Computed values

formula & symmetry & case & functional & result \\
\hline
IrIn3 & Pnma & (110)-oriented surface, 11.1-Å-thick slab & r2SCAN & N(E) within ~0.2 eV of E_F 0.380 states/eV per atom \\
Sc3RhIn3Sn2 & P-62m & - & PET-OMAD-S (machine-learned potential) & cell volume per atom 21.5 A^3/atom \\
Ag6Sn5 & C2/m & neutral Sn vacancy (V_Sn) (4-fold site), supercell size: 33 atoms & r2SCAN & mean radial displacement of the defect's first coordination shell (positive outward) 0.062 Å; maximum atomic displacement in the host lattice 0.385 Å \\
Ba2SrCaS4 & P2/m & substitutional Se impurity at the S site (Se_S) (next to 3 Ba, 2 Ca and 1 Sr), 25% Se-doped & HSE06 & a-axis length 7.593 Å; b 4.373 Å; unit cell dimension c 7.617 Å; average distance from the dopant site to its 6 nearest neighbors 3.138 Å; volumetric strain based on volume per atom 2.851 % \\
La3PdGa3Ge2 & P-62m & - & r2SCAN & N(E) within ~0.2 eV of E_F 0.408 states/eV per atom \\
Ta2W6NbMo & Amm2 & - & WC & N(E) within ~0.4 eV of E_F 0.478 states/eV per atom \\
NaO (disodium peroxide) & Immm & (100)-oriented surface, 12.5-Å-thick slab & MACE-MPA-0 (machine-learned potential) & surface energy σ 0.53 J/m^2 \\
Cs2ThI6 & P-3m1 & (10-10)-oriented surface, 14.5-Å-thick slab & PBEsol & surface energy σ 0.07 J/m^2 \\